At the HSE06+D3 level, MoW2Se4S2 (space group R3m) shows a magnetic moment of 0.0 μB per atom.

At the DFT (r2SCAN) level, Sn2Ag2Ge3P6 (space group I-42m) shows a magnetic moment of 0.0 μB per atom.

According to r2SCAN+U, Cu6In5AlO12 (space group P-31m) has a magnetic moment of 0.0 μB per atom.

At the hybrid DFT (HSE06) level, 24R-SiC (space group R3m) shows a magnetic moment of 0.0 μB per atom.

According to hybrid DFT (HSE06), AlBe2PN4 (space group Pmn21) has a magnetic moment of 0.0 μB per atom.

According to DFT (r2SCAN), Y5Si2Sb2 (space group Cmce) has a magnetic moment of 0.0 μB per atom.

According to DFT (r2SCAN), AlS (space group Imm2) has a magnetic moment of 0.0 μB per atom.

According to DFT (r2SCAN), AgAsSe (space group Pnma) has a magnetic moment of 0.0 μB per atom.

At the DFT (r2SCAN) level, Ti2BeB3 (space group Imma) shows a magnetic moment of 0.0 μB per atom.

At the r2SCAN+rVV10 level, W2Hf2SrK3O12 (space group P-4m2) shows a magnetic moment of 0.0 μB per atom.

According to r2SCAN+rVV10, SnBiTe3 (space group R-3) has a magnetic moment of 0.0 μB per atom.

At the hybrid DFT (HSE06) level, Au3Cr7O12 (space group P63/mcm) shows a magnetic moment of 0.0 μB per atom.

At the hybrid DFT (HSE06) level, BiDyBa2O6 (space group R-3) (remark: 4f moments left out) shows a magnetic moment of 0.0 μB per atom.

According to r2SCAN+rVV10, HfRaSe3 (space group C2/m) has a magnetic moment of 0.0 μB per atom.

At the r2SCAN+U level, LiMoO3 (space group Cc) (remark: the magnetic order is undecided) shows a magnetic moment of 0.0 μB per atom.

According to r2SCAN+U, V3Nb6O11 (space group Cm) has a magnetic moment of 0.0 μB per atom.

At the DFT (r2SCAN) level, AgCs8 (space group I4/m) shows a magnetic moment of 0.0 μB per atom.

At the DFT (r2SCAN) level, Bi3Nb3TeO14 (space group R3) shows a magnetic moment of 0.0 μB per atom.

According to r2SCANh, ZnSiSb2 (space group I-42d) has a magnetic moment of 0.0 μB per atom.

According to DFT (r2SCAN), Cr4Ta2Si5 (space group Ibam) has a magnetic moment of 0.0 μB per atom.

According to DFT (r2SCAN), Al6HgBa4O14 (space group I-42m) has a magnetic moment of 0.0 μB per atom.

At the r2SCAN+rVV10 level, PdAs2Se2 (space group R-3m) shows a magnetic moment of 0.0 μB per atom.

At the DFT (r2SCAN) level, Al7Re4Ge (space group P3212) (remark: the magnetic order is undecided) shows a magnetic moment of 0.1 μB per atom.

At the r2SCAN+rVV10 level, monoclinic As2Se3 shows a magnetic moment of 0.0 μB per atom.

At the DFT (r2SCAN) level, Au2Pd7O10 (space group P-1) shows a magnetic moment of 0.0 μB per atom.

According to r2SCAN+D4, GeClF (space group Pnma) has a magnetic moment of 0.0 μB per atom.

At the DFT (r2SCAN) level, AuTlS (space group P42/nmc) shows a magnetic moment of 0.0 μB per atom.

At the r2SCAN+rVV10 level, MgOHBr (space group P-3m1) shows a magnetic moment of 0.0 μB per atom.

At the DFT (r2SCAN) level, orthorhombic perovskite CrLaO3 shows a magnetic moment of 0.0 μB per atom.

According to DFT (r2SCAN), V3Sr5O13 (space group P-3) has a magnetic moment of 0.0 μB per atom.

According to DFT (r2SCAN), Sc4TiGe2Nb2N10 (space group P-3m1) has a magnetic moment of 0.0 μB per atom.

At the r2SCAN+rVV10 level, Mo3W4Te6S8 (space group P-3) shows a magnetic moment of 0.0 μB per atom.